Computed values

formula, system, theory, remark, pre-kick mean Zn-O bond length to the surface [Å], interatomic distance in the Zn–Br bond to the surface before momentum transfer [Å], interatomic distance in the Br–In bond to the surface before momentum transfer [Å], interatomic distance in the Br–Zn bond to the surface before momentum transfer [Å], "d(Zn-Br) within the group, prior to the kick [Å]", sum of Bader charges over the group's atoms prior to recoil [e]
"rearranged form of amorphous InGaZnO4 with OH, then modified (OH replaced by Br: 6.9 per nm²)", "recoil ejection of ZnBr from the surface, kick along the outward normal to the group ZnBr as a whole with ligands that it shared with its neighbours, which has 2 Zn-O, 1 Zn-Br, 1 Br-In and 1 Br-Zn bonds to the surface and whose Zn lies 1.66 Å below the highest atom, 1.16 nm² cell at 0 K", r2SCAN, a learned potential made the glass, 1.98, 2.53, 2.98, 2.99, 2.44, 0.63